Computed values

GGA-PBEsol run on CrTiHfN3 in P3m1 (remark: not the ground state) finished: electronic density of states near the Fermi level (within about 0.2 eV) = 0.376 states/eV per atom, near-EF spin polarization = -0.17 %, Hill shear modulus = 169.2 GPa, Hill Young's modulus EH = 422.1 GPa, elastic stiffness c11 = 521.1 GPa, elastic stiffness c12 = 159.2 GPa
TM run on VCrFe in P4/nmm, No. 129 finished: electronic density of states near the Fermi level (within about 0.2 eV) = 0.595 states/eV per atom, near-EF spin polarization = -2.90 %, largest local spin magnetic moment μ_spin = 1.865 Bohr magnetons
HSE run on FeIr2Pd in R3m finished: electronic density of states near the Fermi level (within about 0.2 eV) = 0.791 states/eV per atom, near-EF spin polarization = 0.69 %, largest local spin magnetic moment μ_spin = 3.288 Bohr magnetons
HSE run on SrCuZnGe2 in P4/nmm, No. 129, (1 0 0) surface plane, 4.3 Å slab (remark: doubtful) finished: electronic density of states near the Fermi level (within about 0.2 eV) = 0.296 states/eV per atom
r2SCAN+rVV10 run on Y3Ni2Si2 in Immm, No. 71, (1 0 0) surface plane, 8.0 Å slab finished: electronic density of states near the Fermi level (within about 0.2 eV) = 0.875 states/eV per atom
r²SCAN run on MnFe2Co3 in Cmmm, (010) surface, 6.0 Å film finished: electronic density of states near the Fermi level (within about 0.2 eV) = 0.737 states/eV per atom, near-EF spin polarization = -60.23 %, largest local spin magnetic moment μ_spin = 3.518 Bohr magnetons
HSE run on ScAgZn2 in Fm-3m, No. 225, (1 1 0) surface plane, 13.5 Å slab finished: electronic density of states near the Fermi level (within about 0.2 eV) = 0.268 states/eV per atom
r2SCAN+SOC run on Zr5Ru in C2/m, No. 12, (1 0 0) surface plane, 15.4 Å slab finished: electronic density of states near the Fermi level (within about 0.2 eV) = 1.160 states/eV per atom
optPBE-vdW run on Mg2PtPd3 in Cmmm, No. 65, (0 1 0) surface plane, 12.1 Å slab (remark: doubtful) finished: electronic density of states near the Fermi level (within about 0.2 eV) = 0.568 states/eV per atom
optB88-vdW run on HfZrB4 in P6/mmm, (11-20) surface, 9.4 Å film finished: electronic density of states near the Fermi level (within about 0.2 eV) = 0.460 states/eV per atom
GGA-PBEsol run on Zr2S3 in C2/m, No. 12, (0 1 0) surface plane, 10.7 Å slab finished: electronic density of states near the Fermi level (within about 0.2 eV) = 0.442 states/eV per atom
GGA-PBEsol run on TiCo2Al2 in R3m, No. 160, (11-20) surface plane, 4.1 Å slab (remark: doubtful: the cells may differ in a second way, such as a distortion that only some of them made, so their differences needn't come from the stated change) finished: electronic density of states near the Fermi level (within about 0.2 eV) = 1.113 states/eV per atom, near-EF spin polarization = -17.50 %, largest local spin magnetic moment μ_spin = 1.403 Bohr magnetons
r²SCAN run on Sr2CuO2ClI in I4mm, No. 107, (1 0 0) surface plane, 9.9 Å slab finished: electronic density of states near the Fermi level (within about 0.2 eV) = 0.289 states/eV per atom
r²SCAN run on Ba2Sr2Ca3 in P-1, No. 2 finished: electronic density of states near the Fermi level (within about 0.2 eV) = 1.251 states/eV per atom
HSE run on MgGa2Al2 in I4/mmm, No. 139, (1 0 0) surface plane, 8.2 Å slab (remark: doubtful) finished: electronic density of states near the Fermi level (within about 0.2 eV) = 0.301 states/eV per atom
mBEEF run on CaCo4Sn6 in I-42m, No. 121, (0 0 1) surface plane, 9.3 Å slab finished: electronic density of states near the Fermi level (within about 0.2 eV) = 0.435 states/eV per atom
rev-vdW-DF2 run on Ti2Zn5Si in Pbam, No. 55, (1 0 0) surface plane, 5.5 Å slab finished: electronic density of states near the Fermi level (within about 0.2 eV) = 0.732 states/eV per atom
GGA-PBEsol run on Hf2RuSi2 in P4/mbm, No. 127, (1 0 0) surface plane, 9.4 Å slab finished: electronic density of states near the Fermi level (within about 0.2 eV) = 0.629 states/eV per atom
DFT-LDA run on MgCo2B2 in I4/mmm, No. 139, (1 0 0) surface plane, 3.4 Å slab finished: electronic density of states near the Fermi level (within about 0.2 eV) = 0.743 states/eV per atom
GGA-PBEsol run on Sc4Pd2Al in R-3m finished: electronic density of states near the Fermi level (within about 0.2 eV) = 0.850 states/eV per atom
MS-B86bl run on CaAuAl in P4/nmm, No. 129, (1 0 0) surface plane, 6.4 Å slab finished: electronic density of states near the Fermi level (within about 0.2 eV) = 0.681 states/eV per atom
HSE run on SrRh2B2 in Fddd, No. 70, (0 1 0) surface plane, 7.0 Å slab finished: electronic density of states near the Fermi level (within about 0.2 eV) = 0.296 states/eV per atom
GGA-PBEsol run on Au2Cu3 in R-3m, (0001) surface, 14.3 Å film finished: electronic density of states near the Fermi level (within about 0.2 eV) = 0.321 states/eV per atom
HSE run on VTi3C3N in R3m, No. 160, (11-20) surface plane, 6.0 Å slab finished: electronic density of states near the Fermi level (within about 0.2 eV) = 0.315 states/eV per atom